{"formula": "alpha-cristobalite SiO2(101) with 4.9 surface NH2 sites/nm²", "case": "reaction N-H* + MoOCl4 → N-MoOCl3* + HCl, cell footprint 1.63 nm²", "xc": "rev-vdW-DF2//r2SCAN+rVV10", "remark": "not checked against measurements; the slab has a lower form; the surface is metastable, as it has a lower form", "overall energy change of reaction from isolated reactants to isolated products [eV]": -0.23}
{"formula": "bare (100) face of TiN", "case": "reaction Mo(CO)6 → Mo(CO)5* + CO* at a full inhibitor layer of butanoic acid (bound by nPrCOOH → C4H7O2* + ½ H2; 5.6 per nm²), less one molecule per cell,, lateral cell area 1.78 nm², under 10 Pa of gas", "xc": "transition-state theory on optB88-vdW//r2SCAN+rVV10", "remark": "not checked against measurements; a product has no bond to the surface, and might desorb; from a constrained structure, not a true saddle; the product can fall back, so it assumes a further step that takes 1 s; with estimated vibrations", "log10 of the net turnover frequency in s⁻¹ at 150 °C, neglecting competing reactions": -22.0, "log10 of the net turnover frequency in s⁻¹ at 250 °C, neglecting competing reactions": -20.8, "log10 of the net turnover frequency in s⁻¹ at 350 °C, neglecting competing reactions": -20.0}
{"formula": "bare Cu(111)", "case": "dimethylbis(methylcyclopentadienyl)hafnium adsorbed, 1.48 nm² cell", "xc": "r2SCAN+rVV10", "shortest adsorbate–surface H–Cu distance (H of the adsorbate, Cu of the surface) [angstrom]": 2.05, "net QTAIM (Bader) charge of the adsorbed species [e]": 0.04}
{"formula": "Ru(0001) (clean surface)", "case": "RuO4 adsorbed on a full inhibitor layer of octylphosphonic acid (bound by OctPO3H2 → PC8H18O3* + ½ H2; 5.7 per nm²), less one molecule per cell,, cell footprint 1.57 nm²", "xc": "r2SCAN+rVV10", "remark": "not checked against measurements; the adsorbed precursor is ionized, so this holds only at about one per cell; the reference layer relaxed to a lower form", "energy of molecular adsorption, with negative values meaning bound [eV]": -1.30}
{"formula": "a-HfO2 with an OH site density of 6.7 sites/nm²", "case": "reaction Hf(NMe2)4 → HfC8H24N4(H)* (in which the surface's O-H bond parts, with what it took from the surface in brackets; Hf(NMe2)4 = tetrakis(dimethylamido)hafnium) at a full inhibitor layer of butanoic acid (bound by nPrCOOH + OH* → C4H7O2* + H2O; 5.0 per nm²), less one molecule per cell,, cell footprint 1.19 nm²", "xc": "rev-vdW-DF2//r2SCAN+rVV10", "remark": "not checked against measurements; a product has no bond to the surface, and might desorb; one patch of a glass that a learned potential made", "energy of the adsorbed products relative to the separated reactants [eV]": 0.07}
{"formula": "(110)-oriented W with a (2×1) superstructure of O in threefold hollows (one O per two surface W atoms)", "case": "reaction RuCp2 → Ru(C5H5)* + C5H5* (RuCp2 = bis(cyclopentadienyl)ruthenium), cell footprint 1.13 nm²", "xc": "RPBE//r2SCAN+rVV10", "remark": "r2SCAN+rVV10 missed its lab check on barriers; a lower path may exist; the saddle may be that of another motion", "barrier height measured from the adsorbed state [eV]": 2.46, "TS energy relative to separated reactants [eV]": 2.81}